Computed values

1. amorphous InGaZnO4 (cooled at 270 K/ps), Zn atom (bonded to 4 O at 1.93 to 2.00 Å), defect-free, quenched sample 4: LAK on r²SCAN geometries (remark: such values missed their lab check; a learned potential made the glass) QCC C_Q for Zn-67 32.7 MHz